DFT results

SnBr4 [No. 14] by DD-RSH-CAM with spin-orbit coupling → theoretical smallest vertical gap relative to the band gap E_g, both from DD-RSH-CAM 0.00 eV
BaV4O8 [No. 12] by HSE06 → heat of formation -2.8 eV per atom
Cu2MgSiSe3S [Cm] by r2SCANh → net magnetization 0.0 Bohr magnetons per atom
SrCd [No. 221], NM calculation by r2SCAN → heat of formation -0.3 eV per atom